First-principles data

According to r2SCAN+rVV10, the (010) surface of β-Ga2O3, hydroxylated with 5.8 terminal and 5.8 bridging OH groups per nm², following replacement of 0.7 of these groups per nm² with bromine atoms (1.37 nm² cell) (remark: from a provisional projection) has a mean Br-Ga ICOHP (added Br bonded to 1 Ga) of -5.58 eV and a mean Br-Ga bond order ICOBI (added Br bonded to 1 Ga) of 0.77.